Calculated properties

transition-state theory on optB88-vdW//r2SCAN+rVV10 run on amorphous Si3N4 surface with 4.3 NH2 nm⁻² and 4.3 NH nm⁻², bis(2,4-dimethylpentadienyl)ruthenium adsorbed on a full inhibitor layer of acetylacetone (enol) (bound by Hacac + NH2* → C5H7O2* + NH3; 3.4 per nm²), in-plane cell area 1.16 nm² (remark: not checked against measurements; one patch of a glass that a learned potential made; the slab has a lower form; with estimated vibrations) finished: log10 of the rate constant of molecular desorption in s⁻¹ (150 °C) = 9.4, log10 of the rate constant of molecular desorption in s⁻¹ (250 °C) = 11.3, log10 of the rate constant of molecular desorption in s⁻¹ (350 °C) = 12.5